Simulation summary

PET-OMAD-S (machine-learned potential) predicts that Nb3Au in Pm-3n has a heat of formation of -0.1 eV/atom. PET-OMAD-S (machine-learned potential) gives Mg3Pt2Au in P4/mmm a heat of formation of -0.7 eV/atom.